DFT results

[DFT (LDA)] orthorhombic Fe2CoPt in Cmcm (remark: doubtful: it includes the strain energy of another functional's geometry): formation energy = -0.01 eV per atom
[DFT-PBE] rhombohedral CsCrS2 in R-3m: formation energy = -0.84 eV per atom